Q: What does DFT-r2SCAN give for AgAu8Ga2 (space group C2/m)?
A: The average volume of silver atoms by Bader partitioning is 15.7 Å³, the average volume of gold atoms by Bader partitioning is 18.9 Å³ and the average volume of gallium atoms by Bader partitioning is 12.2 Å³.